Simulation summary

Formula, Case, Theory, Remark, Transition-state energy relative to the gas-phase reactant [eV]
reaction N2H4* → 2 NH2* on Ru(0001) precovered with 1.3 dmpd per nm², "1.59 nm² cell, dmpd: 2,4-dimethylpentadienyl", r²SCAN+rVV10//rev-vdW-DF2, the same calculation in rev-vdW-DF2 missed its lab check on clean surfaces' barriers; any barrier to entering the layer is left out, -1.21
the reaction MoO2(acac)2* → MoO2(acac)* + acac* on Mo(321) precovered with 5.4 CH3 per nm², "1.67 nm² cell, acac: acetylacetonate", RPBE//rev-vdW-DF2, "the barrier may be far too high, as the path may not begin at the reactant's lowest pose; the layer rearranges into a higher form than its reference, and a lower one may exist; the search may have missed a lower arrangement of the layer; DFT didn't follow the whole path", 0.99
O2* dissociation to 2 O* on Rh(111) + 1.3 hfac/nm², "1.57 nm² cell, hfac: hexafluoroacetylacetonate", optB88-vdW//rev-vdW-DF2, the same calculation in rev-vdW-DF2 missed its lab check on clean surfaces' barriers; any barrier to entering the layer is left out, -1.61
the reaction CF3CHO* → CF3CO* + H* on Ir(111) precovered with 2.9 I per nm², 1.03 nm² cell, RPBE//rev-vdW-DF2, "any barrier to entering the layer is left out; only an estimate, as no saddle converged", 0.07